* SnO (space group Fm3̄m): rev-vdW-DF2 energy difference ΔE with respect to the Pmn21 phase 347.9 meV atom⁻¹
* kesterite Cu₂ZnSnS₄: rSCAN (remark: doubtful: it includes the strain energy of another functional's geometry) energy difference ΔE with respect to the Pmn21 phase -8.68 meV atom⁻¹
* MgZnO2 (space group R-3m): revPBE+D3(BJ) energy difference ΔE with respect to the Pmn21 phase -48.67 meV atom⁻¹
* HGaO2 (space group Pnnm): DFT (LDA) energy difference ΔE with respect to the Pmn21 phase 0.58 meV atom⁻¹